Formula & Space group & System & Method & Remark & Result \\
\hline
LiMo$_{4}$Co$_{5}$Ge$_{5}$(3 1 2) surface & I$\bar{4}$ & spin-paired calculation & r2SCAN+rVV10 & may be polar & surface energy σ 2.71 J/m2 \\
Li$_{2}$Mn$_{2}$GeO$_{5}$ & Cmc2$_{1}$ & - & r2SCAN+U & - & formation energy from the elements -2.06 eV/atom \\
Mn$_{2}$Zn$_{3}$Sb$_{4}$ & P3m1 & - & r2SCAN+rVV10 & the magnetic order is undecided & maximum atomic magnetic moment μ$_{max}$ 4.22 μ_B; μ_0M_s 0.47 T; magnitude of the spin polarisation P at the Fermi energy 40 %; energy gain of the FM state over the most stable alternative spin configuration 1 meV per magnetic atom \\
Au$_{3}$BO$_{4}$ & C2 & - & AFQMC on cohesion (against r2SCAN) & - & cohesive energy correction ΔE$_{coh}$ from AFQMC -0.14 eV/atom \\
Y$_{2}$Si$_{5}$ & P2$_{1}$/m & - & r²SCAN & - & formation energy from the elements -0.48 eV/atom \\
Ba$_{3}$Ni$_{3}$As$_{4}$ & C2 & - & r²SCAN & - & mass density 5.76 g/cm3; decomposition energy (negative if stable) 59 meV per atom; cohesion energy 4.01 eV/atom; density of states at the Fermi energy 0.43 per eV per atom \\
BiOS & P1 & - & r2SCAN+rVV10 & - & net magnetization 0.00 Bohr magnetons per atom \\
YCu$_{3}$Ge$_{2}$ & Pmmn & compare: mixture & BEEF-vdW & - & ensemble spread of the energy of decomposition into competing phases 5 meV per atom; fraction of the ensemble in which it is lower in energy than the mixture of competing phases 0.00 % \\
MgScZrN$_{3}$ & Cmcm & - & r²SCAN & - & bulk modulus 202 GPa \\
SrCO$_{3}$ (strontium carbonate) & P$\bar{6}$2c & - & a fit to the RPA's screening (on r2SCAN's bands) & - & screening wavenumber 1.36 Å⁻¹ \\
BaYZrPdAu & P4/nmm & - & r²SCAN & - & net magnetization 0.00 Bohr magnetons per atom \\
CuAl$_{2}$O$_{4}$ (copper aluminate) & I$\bar{4}$ & double counting: following, bands: r2scan, kelvin: 600 & r2SCAN+DMFT at 600 K & - & DMFT magnetic-ion character of the band-edge states (lesser of the two edge values, 0 if there is no gap or a broad band defines it) 49 % \\